1. natisite-type Li2TiSiO5, -0.75% isotropic strain within the (001) plane: DFT (PBEsol) electron effective mass 1.96 mₑ
2. GaBP2 [P3m1]: WC (remark: doubtful: the gap is so narrow that the bands may be inverted) electron effective mass 0.32 mₑ
3. BaPb2Sn3O9 (barium lead tin oxide) [No. 123], +4.5% uniaxial strain parallel to [110]: r²SCAN+rVV10 electron effective mass 0.24 mₑ
4. TiSi5C6 [No. 157]: DFT (PBE) electron effective mass 0.66 mₑ
5. Mg3Al2N4 (magnesium aluminum nitride) [No. 15]: r2SCAN meta-GGA electron effective mass 0.29 mₑ
6. ScNbO4 (scandium niobium oxide) [No. 65]: r2SCAN meta-GGA electron effective mass 0.89 mₑ
7. Hf3GeO8 [No. 65]: DFT (PBEsol) (remark: doubtful) electron effective mass 0.75 mₑ
8. La2YAl3O9 (lanthanum yttrium aluminum oxide) [No. 123], -0.75% isotropic strain within the (001) plane: r2SCAN meta-GGA electron effective mass 0.51 mₑ